Calculated properties

Within DFT-r2SCAN, O at the W(001)/TiN(001) coincidence interface (one solute per 0.80 nm² of interface, lattice-matched at 8:9 surface cells with a 45° twist, mismatch strain of -0.2% and -0.2% taken up by TiN) (remark: not checked against measurements; an idealized interface, with no sites tried inside the TiN) is found to have a free-surface segregation energy from an interstitial site in bulk W (negative if bound) (solute on the W fracture surface) of -5.40 eV.
C at the bcc W Σ5 (310)[001] symmetric tilt GB (1 solute atom per 0.79 nm²) was studied in DFT-r2SCAN (remark: not checked against measurements), where its free-surface segregation energy from an interstitial site in bulk W (negative if bound) (solute at its most stable site on either fracture surface) equals -3.41 eV.